| Formula | Symmetry | Case | Functional | Remark | Result |
|---|---|---|---|---|---|
| ordered Sn2Se1.5S1.5 | P2/m, monoclinic | - | r²SCAN+rVV10 | - | density 5.461 g/cm^3; average nearest-neighbor distance ⟨dNN⟩ 2.684 Å; unit-cell edge length a 6.789 Å; unit cell dimension b 3.923 Å; cell parameter along the c axis 9.472 Å; angle β between the conventional lattice vectors a and c 103.1 ° |
| CsNaHgTe2 | I-4m2 | - | WC | - | conduction-band effective mass 0.08 m_e |
| ordered W0.5Mo0.5Si0.5Ge1.5 | Amm2, orthorhombic | - | PET-OMat-S (machine-learned potential) | - | lowest zone-center optical phonon frequency (negative if imaginary) 134.2 1/cm |
| Ru3Al | Fm-3m | on the lattice of Fe3Al | HSE06 | without LO-TO splitting | highest Γ-point phonon frequency 344 1/cm |
| spinel MgV2O4 | Fd-3m | +1.6% uniaxial strain along [001], other dimensions held | r²SCAN | not the ground state; doubtful: the result may have an error that comes from the set-up or the analysis | lowest zone-center optical phonon frequency (negative if imaginary) -1396 1/cm |
| hafnium carbide Hf2C | P-31m, trigonal | with the lattice vectors of Nb2C | r²SCAN | - | average nearest-neighbor distance ⟨dNN⟩ 2.191 Å; ⟨d⟩ from the Hf site to its 3 NNs 2.192 Å |
| hafnium niobium nitride Hf2NbN3 | Immm, orthorhombic | - | GGA-PBEsol | - | mean atomic volume 11.1 Å^3/atom |
| intermetallic Ag2Cu3Al2 | C2/m, monoclinic | - | GGA-PBEsol | - | enthalpy of formation -0.13 eV atom⁻¹ |